Computed values

At the r2SCAN level, O_N in the TaN(001)–m-HfO2(001)–TaN(001) capacitor stack (4.3 Å deep in the electrode from interface 1, site with 6 Ta nearest neighbours, areal density 7.5×10¹³ cm⁻²) (remark: one site in one model) shows a shortest interatomic distance from the O atom to a bonded neighbor, Ta of 2.22 angstrom.